DFT results

At the harmonic transition-state theory on rev-vdW-DF2 level, N(CH₃)₂(ads) → CH₃NCH₂(ads) + H(ads) on Al₃Ta(110) (Al termination, O precoverage 8.6 nm⁻²) (surface cell area 1.4 nm²) (remark: this method missed its lab check on clean surfaces' barriers; the surface itself rearranges; the layer rearranges into a lower form than its reference; the layer has a lower arrangement that the search missed; counts from the reactant's rearranged layer; the search may have missed a lower arrangement of the layer) shows a log10 of the forward rate coefficient in s⁻¹ at 200 °C of -2.1, a log10 of the forward rate coefficient in s⁻¹ at 300 °C of 0.7 and a log10 of the forward rate coefficient in s⁻¹ at 400 °C of 2.7.